Computed values

cubic tungsten (W) [Im3̄m], 90° (edge) 1/2⟨111⟩ dislocation, Burgers vector 1/2⟨111⟩, line along ⟨112⟩, glide plane (110), dipole array with cores 24 Å apart; DFT (PBEsol) (remark: not checked against measurements); min. ΔV_Voronoi/V_bulk at the core -5.0 %; maximum change in atomic Voronoi volume relative to bulk at the dislocation core 16.7 %; dislocation core width of the edge component, 25–75% disregistry 5.1 angstrom
cubic gallium antimonide (GaSb) [F4̄3m], 90° partial dislocation of Shockley type, Burgers vector 1/6⟨112⟩, line along ⟨110⟩, glide plane (111), core structure: glide set, with the single-period reconstruction, dipole array with cores 21 Å apart; DFT (r2SCAN) (remark: not checked against measurements); (ΔV/V_bulk)_min of the atomic Voronoi cells at the Ga core -5.7 %; maximum change in atomic Voronoi volume relative to bulk at the Ga core 6.0 %
hexagonal gallium nitride (GaN) [P6₃mc], mixed-type threading dislocation with Burgers vector a+c, Burgers vector 1/3⟨11-23⟩, line along [0001], glide plane (1-100), lowest core structure found, dipole array with cores 17 Å apart; DFT (r2SCAN) (remark: not checked against measurements); min. ΔV_Voronoi/V_bulk at the core -7.8 %; maximum change in atomic Voronoi volume relative to bulk at the dislocation core 15.9 %
Ge [Fd-3m], perfect 60° dislocation, Burgers vector 1/2⟨110⟩, line along ⟨110⟩, glide plane (111), core structure: glide set, with a 5/7 ring and its core atoms paired along the line, dipole array with cores 20 Å apart; DFT (r2SCAN) (remark: not checked against measurements); min. ΔV_Voronoi/V_bulk at the core -8.5 %; maximum change in atomic Voronoi volume relative to bulk at the dislocation core 16.2 %